DFT results

At the OFR2 level, SnPtS4 (P-3m1) shows a hole effective mass (harmonic mean over directions) of 1.192 m0. At the PBEsol level, triclinic MgHgSn₂AsP₃ (P1, no. 1) shows a hole effective mass (harmonic mean over directions) of 0.128 m0, a G_VRH of 26.40 GPa, a VRH Young's modulus of 69.09 GPa, a highest Γ-point phonon frequency of the simulation cell of 356.8 cm-1, a ΔE_mix vs. I4̄ MgHgSn₂As₄ and I4̄ MgHgSn₂P₄ of 1.613 meV atom⁻¹ and a Poisson's ratio νH in the Hill approximation of 0.309. At the r2SCAN+D4 level, orthorhombic Na₃Ba₂CaP₂Sb (Amm2, no. 38) shows a hole effective mass (harmonic mean over directions) of 0.450 m0, a highest Γ-point phonon frequency of the simulation cell of 224.1 cm-1 and a ΔE_mix vs. P6̄2m Na₃Ba₃P₂Sb and P6̄2m Na₃Ca₃P₂Sb of 8.525 meV atom⁻¹. At the r2SCAN level, hexagonal Rb₂Zn₂PAs (P6̄m2, no. 187) shows a hole effective mass (harmonic mean over directions) of 0.165 m0. At the r2SCAN+D3(BJ) level, rhombohedral YLiSTe (R3̄m, no. 166) shows a hole effective mass (harmonic mean over directions) of 0.634 m0. According to AK13, In4AlPAs4 (R3m) has a hole effective mass (harmonic mean over directions) of 0.203 m0. At the HSE06+D3(BJ) level, monoclinic HfSnSe₃S (Cm, no. 8) shows a hole effective mass (harmonic mean over directions) of 0.330 m0 and a ΔE_mix vs. P3m1 HfSnS₄ and P3m1 HfSnSe₄ of 4.981 meV atom⁻¹. According to r2SCAN, rhombohedral CdB₂SiO₆ (R3̄, no. 148) has a hole effective mass (harmonic mean over directions) of 1.674 m0. According to MGGAC, In4AlAs4Sb (R3m) has a hole effective mass (harmonic mean over directions) of 0.197 m0. According to PBEsol, monoclinic YSc₂In₃S₆ (C2/m, no. 12) has a hole effective mass (harmonic mean over directions) of 0.259 m0, a G_VRH of 29.60 GPa, a VRH Young's modulus of 74.61 GPa, a Poisson's ratio νH in the Hill approximation of 0.260 and an aggregate compressional wave velocity VP of 4.559 km/s. According to rSCAN, tetragonal ordered Sr₀.₈Ba₀.₂O (I4/mmm, no. 139) has a hole effective mass (harmonic mean over directions) of 0.864 m0. At the LDA level, Mg3HgS4 (P-43m) shows a hole effective mass (harmonic mean over directions) of 0.521 m0, a G_VRH of 16.62 GPa, a VRH Young's modulus of 45.81 GPa, an elastic stiffness coefficient c11 of 75.05 GPa and an elastic stiffness coefficient c12 of 56.64 GPa. At the PBEsol level, cubic Ag₃NbSe₄ (P4̄3m, no. 215) shows a hole effective mass (harmonic mean over directions) of 0.593 m0, a G_VRH of 12.59 GPa, a VRH Young's modulus of 32.56 GPa, an elastic stiffness coefficient c11 of 55.60 GPa and an elastic stiffness coefficient c12 of 11.52 GPa. At the PBEsol level, monoclinic TlIn₂H₃F₆ (C2/m, no. 12) (remark: doubtful) shows a hole effective mass (harmonic mean over directions) of 2.241 m0. According to SG4, cubic Sr₃BiBr₃ (Pm3̄m, no. 221) has a hole effective mass (harmonic mean over directions) of 0.274 m0, a G_VRH of 16.32 GPa, a VRH Young's modulus of 40.61 GPa, an elastic stiffness coefficient c11 of 66.47 GPa and an elastic stiffness coefficient c12 of 6.41 GPa. According to PBEsol, tetragonal BAl₄As₅ (I4̄, no. 82) has a hole effective mass (harmonic mean over directions) of 0.230 m0, a G_VRH of 47.60 GPa, a VRH Young's modulus of 119.5 GPa, an elastic stiffness coefficient c11 of 134.0 GPa and an elastic stiffness coefficient c12 of 49.13 GPa.